Compound & System & Functional & Result \\
\hline
transition state of the gas-phase ligand exchange Ta(N(CH3)2)5 + SiH2Cl2 → TaH(N(CH3)2)4 + SiHCl2N(CH3)2 & spin multiplicity 1, reaction step 2/2 & ωB97X-D3(BJ) & imaginary frequency magnitude 118 cm^-1; length of the additional Ta-Si bond between the two reactants 2.88 Å; Mayer bond order (MBO) of the additional Ta–Si bond linking the reactants 0.21; length of the additional N-Si bond between the two reactants 2.54 Å; Mayer bond order (MBO) of the additional N–Si bond linking the reactants 0.24; total Hirshfeld charge of the reactant 1 fragment 0.29 e \\
first-order saddle point on the gas-phase ligand-exchange pathway from PtF6 + BCl3 to PtClF5 + BCl2F & on the triplet potential energy surface, elementary step 1 of 2 & ωB97X-D3(BJ) & imaginary frequency magnitude 113 cm^-1; total Hirshfeld charge of the reactant 1 fragment -0.23 e; net spin population (α − β) on the first reactant moiety 1.09 \\
the transition state in the aqueous oxidation of the Si-Si bond of SiH2(SiH3)-SiH3 (a cluster model of silicon) by H2O2 with H3O⁺ & 3 further explicit waters, etchant at 1 mol/L, its parts already together, one-step oxidation; at this point: 2 Si-O bonds form, Si-Si breaks, O-O breaks and 2 H transfers & B3LYP-D4/C-PCM & imaginary frequency magnitude 451 cm^-1 \\
1st TS for V-O cleavage with HF2⁻(aq) as the etching species and the VO(OH)2-OVO(OH)2 cluster standing in for V2O5 & 3 further explicit waters, etchant at 1 mol/L, a path on which the metal first binds the new group; at this point: V-F forms and H transfer & B3LYP-D4/C-PCM & imaginary frequency magnitude 69 cm^-1; d(V–F) of the forming bond 2.602 Å \\